Computed values

crystal; system; method; remark; stable charge state at the VBM of GaN [e]; lowest-energy charge state with the Fermi level at the GaN CBM [e]
a Ga dangling bond (backed by three N) with added F near the interface of Si3N4 on the polar faces of GaN; 0.6 Å into the GaN from interface 1, the Ga face, (0001), of GaN against Si3N4; hybrid DFT (HSE06); "one site in one model; shallow levels aren't counted; a lower structure may be missing; the passivant also bonds to other atoms; the carrier is trapped on other atoms nearby"; 2; 0.00